Simulation summary

Task: estimate the PBE result for tetragonal IrCoNiSi6 in I4mm, no. 107.
Answer: mean atomic volume 14 Å^3/atom